We ran DFT (PBE) on BaPbZr2O6 (Pm) and found that its average electron effective mass is 0.71 m_e.
We ran MACE-MPA-0 (machine-learned potential) on Pd6GeSi2 (P-6) (-1% uniaxial strain along [0001]) and found that its cell volume per atom is 15 A^3/atom.